Computed values

Task: estimate the MS0 result for ThNAt in P4/nmm.
Answer: harmonic average of the effective mass of holes over crystal directions 0.427 m₀